vdW-DF2 run on HgSc2SeTe3 (No. 1) finished: enthalpy of formation = -0.84 eV atom⁻¹
LDA run on MoNb2TaC4 (No. 47) (remark: doubtful: it includes the strain energy of another functional's geometry) finished: enthalpy of formation = -0.47 eV atom⁻¹
PBEsol run on YZnAsO (No. 166) finished: enthalpy of formation = -1.86 eV atom⁻¹
MACE-MPA-0 (machine-learned potential) run on CaZn3 (No. 221) finished: enthalpy of formation = -0.10 eV atom⁻¹